transition-state theory on optB88-vdW//r²SCAN+rVV10 gives the reaction [C4H10O2Si]H* + Ru(EtCp)2 → [C4H10O2Si]Ru(EtCp)* + EtCpH (Ru(EtCp)2 = bis(ethylcyclopentadienyl)ruthenium) at a full inhibitor layer of butyltrihydroxysilane (bound by Si(nBu)(OH)3 + H* → SiC4H11O2* + H2O; 2.8 per nm²) on amorphous SiO2 surface with an OH density of 4.1 nm⁻² (surface cell area 1.45 nm², p = 10 Pa) (remark: not checked against measurements; one patch of a glass that a learned potential made; the slab has a lower form; with estimated vibrations) a log10 of the net rate per site in s⁻¹ at 150 °C, ignoring competing reactions of -13.5, a log10 of the net rate per site in s⁻¹ at 250 °C, ignoring competing reactions of -10.6 and a log10 of the net rate per site in s⁻¹ at 350 °C, ignoring competing reactions of -9.2.
transition-state theory on rev-vdW-DF2//r²SCAN+rVV10 gives the reaction O-H* + MoCl5 → O-MoCl4* + HCl on a-Si2N2O with NH2, OH and NH surface densities of 1.7, 3.4 and 3.4 nm⁻² (surface cell area 1.18 nm², p = 10 Pa) (remark: this method missed its lab check on sticking probabilities; includes a surface proton's move; its edge-sharing tetrahedra may be unusually reactive; one patch of a glass that a learned potential made; the products lie above the transition state; the saddle may be that of another motion; the slab has a lower form) a log10 of the net rate per site in s⁻¹ at 150 °C, ignoring competing reactions of 1.6, a log10 of the net rate per site in s⁻¹ at 250 °C, ignoring competing reactions of 3.8, a log10 of the net rate per site in s⁻¹ at 350 °C, ignoring competing reactions of 4.1 and a log10 of the net rate per site in s⁻¹ at 450 °C, ignoring competing reactions of 3.9.
HSE06-D3(BJ)//r²SCAN+rVV10 predicts that the reaction O-H* + MoO2Cl2 → O-MoOCl2(OH)* on GaN(0001) with 0.75 ML OH + 0.25 ML H2O on the surface Ga atoms (A = 1.05 nm² per cell) (remark: not checked against measurements; other bonds change too; the polar slab has an unscreened field; the slab has a lower form) has a ΔE_r for forming the adsorbed products from the non-interacting reactants of -1.03 eV.
transition-state theory on ωB97M-V//r²SCAN+rVV10 predicts that tetrakis(dimethylamido)hafnium adsorbed on a full inhibitor layer of (dimethylamino)trimethylsilane (bound by SiMe3(NMe2) + H* → SiC3H9* + C2H7N; 3.4 per nm²), less one molecule per cell, on Si(100)-(2×1), with one OH and one H on each dimer, and every OH on the same side of the row (1.18 nm² cell) (remark: not checked against measurements; with estimated vibrations) has a k_B T² d ln k_des/dT for molecular desorption at 250 °C of 0.83 eV, a log10 of the first-order rate constant for molecular desorption in s⁻¹ at 150 °C of 9.2, a log10 of the first-order rate constant for molecular desorption in s⁻¹ at 250 °C of 11.1 and a log10 of the first-order rate constant for molecular desorption in s⁻¹ at 350 °C of 12.4.
transition-state theory on optB88-vdW//r²SCAN+rVV10 gives the reaction C5H7O2* + H2 → Hacac + H* at a full inhibitor layer of acetylacetone (enol) (bound by Hacac + OH* → C5H7O2* + H2O; 2.5 per nm²) on disordered RuO2 layer on Ru(0001), with 3.8 OH per nm² (a model of ruthenium's native oxide) (1.57 nm² cell, gas at 10 Pa) (remark: r2SCAN+rVV10 missed its lab check on layers' densities and losses; its electronic state is in doubt; may be too slow, as its settled product isn't used; one patch of a glass that a learned potential made; the loss may only thin the layer) a log10 of the net rate per site in s⁻¹ at 150 °C, ignoring competing reactions of -14.4, a log10 of the net rate per site in s⁻¹ at 250 °C, ignoring competing reactions of -10.0, a log10 of the net rate per site in s⁻¹ at 350 °C, ignoring competing reactions of -7.0 and a log10 of the net rate per site in s⁻¹ at 450 °C, ignoring competing reactions of -5.0.
optB88-vdW//r²SCAN+rVV10 predicts that the reaction Ru(Et-chd)* + H2 → RuH(Et-chd·H)* on amorphous Ta2O5 with 4.7 OH per nm², carrying the product of Ru(PhEt)(Et-chd) → RuC8H12* + C8H10* (and then C8H10 leaves to the gas) (A = 1.27 nm² per cell) (remark: not checked against measurements; one patch of a glass that a learned potential made; the path runs on past a lower product; the precursor's own reaction is doubtful; the slab has a lower form) has a ΔE_r for forming the adsorbed products from the non-interacting reactants of 0.60 eV.
transition-state theory on rev-vdW-DF2//r²SCAN+rVV10 gives H2O adsorbed on a full inhibitor layer of 1-hexyne (bound by BuCCH → C6H9* + ½ H2; 6.3 per nm²) on Ru(0001) (clean surface) (A = 1.57 nm² per cell) (remark: r2SCAN+rVV10 missed its lab check on layers' densities and losses) a k_B T² d ln k_des/dT for molecular desorption at 250 °C of 0.01 eV, a log10 of the first-order rate constant for molecular desorption in s⁻¹ at 250 °C of 13.0, a log10 of the first-order rate constant for molecular desorption in s⁻¹ at 350 °C of 13.0 and a log10 of the first-order rate constant for molecular desorption in s⁻¹ at 450 °C of 13.0.
ωB97M-V//r²SCAN+rVV10 predicts that the reaction Ge-H* + Ru(dmbd)(CO)3 → Ge-Ru(CO)3(dmbd·H)* (Ru(dmbd)(CO)3 = tricarbonyl(2,3-dimethylbutadiene)ruthenium) on Si0.5Ge0.5(100)-(2×1) with the dangling bond of each dimer atom saturated by one H (A = 1.22 nm² per cell) (remark: r2SCAN+rVV10 missed its lab check on barriers; one random arrangement of the alloy; the saddle may be that of another motion) has an activation barrier relative to the adsorbed state of 1.54 eV and a ΔE‡ relative to the separated reactants of 0.85 eV.
HSE06-D3(BJ)//r²SCAN+rVV10 predicts that the reaction O-H* + HfCl4 → O-HfCl3* + HCl at a full inhibitor layer of butanethiol (bound by BuSH + OH* → C4H9S* + H2O; 3.8 per nm²), less one molecule per cell, on OH-covered m-HfO2(-111) (terminal hydroxyls: 2.3 nm⁻², bridging hydroxyls: 2.3 nm⁻²) (A = 1.31 nm² per cell) (remark: not checked against measurements) has a ΔE_r for forming the adsorbed products from the non-interacting reactants of -1.67 eV and a net reaction energy with reactants and products at infinite separation of -1.26 eV.
transition-state theory on rev-vdW-DF2//r²SCAN+rVV10 gives H2 adsorbed on a full inhibitor layer of trimethylamine (bound by NMe3 → C3H8N* + ½ H2; 3.3 per nm²) on Mo(110) (clean surface) (surface cell area 1.54 nm², p = 10 Pa) (remark: r2SCAN+rVV10 missed its lab check on layers' densities and losses) a log10(equilibrium coverage) of the molecularly adsorbed species at 250 °C, as a fraction of sites and with reactions neglected of -7.6.
transition-state theory on optB88-vdW//r²SCAN+rVV10 gives the reaction WF6 → WF5* + F* at a full inhibitor layer of butanethiol (bound by BuSH → C4H9S* + ½ H2; 6.1 per nm²) on W(110) (clean surface) (surface cell area 1.48 nm², p = 10 Pa) (remark: not checked against measurements; from a constrained structure, not a true saddle; its electronic state is in doubt; the inhibitors move aside, over an unknown barrier; the top may be a constrained point on the way into the layer; with estimated vibrations) a log10 of the reaction probability at 400 °C of -21.7.
transition-state theory on rev-vdW-DF2//r²SCAN+rVV10 predicts that tricarbonyl(1,3-cyclohexadiene)ruthenium adsorbed on a full inhibitor layer of 3-hexyne (bound by hexyne → C6H9* + ½ H2; 2.7 per nm²) on bare Cu(111) (1.48 nm² cell, gas at 10 Pa) (remark: not checked against measurements; with estimated vibrations) has a log10(equilibrium coverage) of the molecularly adsorbed species at 250 °C, as a fraction of sites and with reactions neglected of -11.2.
transition-state theory on r²SCAN+rVV10 (no better than guessing on published processes) predicts that the initial uptake of Co(CO)3(NO) with no inhibitor on bare TiN(100) versus amorphous SiO2 with 4.1 OH per nm² (precursor at 10 Pa) (remark: this method missed its lab check on sticking probabilities; first steps on ideal surfaces, not a film's selectivity; one patch of a glass that a learned potential made; the slab has a lower form; this approach missed its lab check on selectivity; uptake on TiN(100) may be too high) has a log10 of the uptake rate on TiN(100) over that on SiO2 at 150 °C of 14.7, a log10 of the uptake rate on TiN(100) over that on SiO2 at 250 °C of 12.6 and a log10 of the uptake rate on TiN(100) over that on SiO2 at 350 °C of 11.0.
r²SCAN+rVV10 gives the reaction O-H* + TiCl4 → O-TiCl3* + HCl at a full inhibitor layer of acetylacetone (enol) (bound by Hacac + OH* → C5H7O2* + H2O; 2.0 per nm²), less one molecule per cell, on amorphous TiO2 surface with an OH density of 4.1 nm⁻² (A = 1.46 nm² per cell) (remark: one patch of a glass that a learned potential made) a Bader partial charge on the reacting Ti atom in the transition-state structure of 2.12 e and a Bader partial charge on the reacting Cl atom in the transition-state structure of -0.58 e.
transition-state theory on optB88-vdW//r²SCAN+rVV10 gives the reaction O-H* + SiMe2(NMe2)2 → O-SiMe2(NMe2)* + HNMe2 (SiMe2(NMe2)2 = bis(dimethylamino)dimethylsilane) on native cobalt oxide, modelled as wurtzite CoO(0001) with 5.7 bridging OH/nm² (surface cell area 1.40 nm², p = 10 Pa) (remark: r2SCAN+rVV10 missed its lab check on sticking probabilities; a lower path may exist; this method nearly closes the oxide's gap; with estimated vibrations) a log10 of the back-reaction rate constant in s⁻¹ at 250 °C of -2.1 and a log10 of the reaction probability at 250 °C of -6.6.
optB88-vdW//r²SCAN+rVV10 gives the reaction O-[C3H9Si]* + MoCl5 → O-MoCl4* + [C3H9Si]Cl at a full inhibitor layer of (dimethylamino)trimethylsilane (bound by SiMe3(NMe2) + H* → SiC3H9* + C2H7N; 2.8 per nm²) on hydroxylated (0001) surface of wurtzite ZnO with 5.6 bridging OH groups per nm² (A = 1.44 nm² per cell) (remark: not checked against measurements; a surface atom is drawn up, over an unknown barrier; may be too low, as electrons probably enter the slab's coarsely sampled conduction band; other bonds change too; the polar slab has an unscreened field; the top may be a constrained point on the way into the layer) a ΔE‡ relative to the separated reactants of 1.00 eV.